Computed values

B₂GaP₃ [Imm2], (1 0 0)-oriented surface, d_slab = 10.1 Å; r2SCAN meta-GGA; E_vac − E_VBM 5.60 eV
rhombohedral CuLaO₃, Mo dopant on a Cu site (MoCu), on 1 of 8 sublattice sites; HSE06 hybrid DFT (remark: doubtful: the cells may differ in a second way, such as a distortion that only some of them made, so their differences needn't come from the stated change); energy of substitution -9.40 eV
Ag₂BiK₃NaSb [Pm]; DFT (PBEsol); orientationally averaged effective hole mass (harmonic average) 0.993 m0; shear modulus (VRH average) 9.47 GPa; Hill Young's modulus EH 24.44 GPa; highest Gamma-point phonon wavenumber of the calculated cell 189.9 1/cm; mixing energy relative to Na₄Ag₂SbBi and K₄Ag₂SbBi in the Amm2 structure 11.24 meV per atom; Poisson's ratio (Hill) 0.290
Hg₂Mg₂S₇Zn₃ [Cm]; r2SCAN meta-GGA; me* 0.20 m0
As₂In₅SbSnTe [P1]; PET-OMat-S (machine-learned potential); shear modulus (VRH average) 18.71 GPa; Hill Young's modulus EH 47.96 GPa; highest Gamma-point phonon wavenumber of the calculated cell 197.9 1/cm; mixing energy relative to In₅SnSb₃Te and In₅SnAs₃Te in the P1 structure 1.992 meV per atom; Poisson's ratio (Hill) 0.281; longitudinal wave velocity of the polycrystalline aggregate 3.404 km/s
AsCuPd₆ [I4/mmm], (1 0 0)-oriented surface, d_slab = 4.0 Å; HSE06 hybrid DFT; work function 4.97 eV
CsRb3Zn2Sn2 [Pm], Ga substituting for Zn, 1 in 8; vdW-DF2 (remark: doubtful: the moment doesn't fit the electron count, so bands are partly filled on this k-mesh); cell spin magnetic moment 0.739 μB; maximum spin magnetic moment on a single atom 0.074 μB
Fe5Pd7 [C2/m], (100) surface, 19.8 Å film; r2SCAN meta-GGA; net spin moment 1.52 μB per atom
Cl₂Ti [Fmm2], 2D form, 3-layer-thick film; MS1; E_vac − E_CBM 3.23 eV
BaIn₂Ir₄Sn₄ [I4̄2m], Pb dopant on a Sn site (PbSn), on 1 of 12 sublattice sites; DFT-LDA (remark: doubtful: it includes the strain energy of another functional's geometry); energy of substitution 0.80 eV
ordered Hf₀.₈Zr₀.₂Se₂ [C2/m], 2D form, 2-layer-thick film; r²SCAN+D3(BJ); E_vac − E_CBM 5.03 eV
HgZnTe2 [P3m1]; Stillinger-Weber (force field); elastic constant C44 13.67 GPa; Poisson's ratio (Hill) 0.341; longitudinal wave velocity of the polycrystalline aggregate 3.179 km/s; shear sound speed (polycrystalline) 1.563 km/s; ΘD (elastic) 166.5 K